Calculated properties

With PBEsol, we obtain for CdMg7S6Se2 (P3m1) (+3% biaxial strain in the (0001) plane, other dimensions held) a m_e* of 0.24 m₀.

Calculations on SnSSe (Ima2) with MGGAC yield a m_e* of 0.66 m₀.

With r2SCAN, we obtain for ZnCN2 (P63/mmc) (remark: doubtful) a m_e* of 0.49 m₀.

With LDA, we obtain for SiH8 (I-4m2) a m_e* of 0.57 m₀.

With SCAN+rVV10, we obtain for Cs8SeSTe2 (P2/m) (on the lattice of Rb8SeSTe2) a m_e* of 0.33 m₀.

With GLLB-SC, we obtain for CH3Cl3Sn (Pnma) (+1.2% [001]/[010] shear strain) a m_e* of 0.88 m₀.

Calculations on Hg7CdS6Se2 (P3m1) with AK13 yield a m_e* of 0.07 m₀.

Calculations on GeFBr (C2/m) with r2SCAN+rVV10 (remark: doubtful) yield a m_e* of 0.57 m₀.

With PBEsol, we obtain for CdPbTe2 (P3m1) a m_e* of 0.30 m₀.

Calculations on Cd2Nb2O7 (C2/m) with r2SCAN yield a m_e* of 1.44 m₀.

Calculations on Al3AgP2Se2 (P-4m2) (fixed AgAl3As2Se2 cell) with PBEsol yield a m_e* of 0.15 m₀.

Calculations on GaAlO3 (C2/c) with r2SCAN yield a m_e* of 0.35 m₀.

Calculations on AlGaS2Te (Pmm2) (+3% shear strain between [100] and [001]) with HSE06 (remark: doubtful) yield a m_e* of 0.50 m₀.

Calculations on WMg3O6 (R3) with PBEsol yield a m_e* of 2.07 m₀.

With r2SCAN, we obtain for Sr2LaTaO6 (C2/m) (-2% biaxial strain in the (001) plane) a m_e* of 0.77 m₀.

Calculations on ZrSrO3 (Cmcm) (pressurized to 7.5 GPa) with r2SCAN yield a m_e* of 0.62 m₀.